Simulation summary

Formula & Symmetry & Case & Theory & Result \\
\hline
Pd6Si & P4/mmm, No. 123 & under an applied pressure of 2 GPa & M06-SX & theoretical band gap Eg 0.0 eV \\
Ag2SnP2 & P-3m1 & - & DFT-HSE06 & D(E) averaged from about 0.2 eV below to about 0.2 eV above EF 0.254 states/eV per atom \\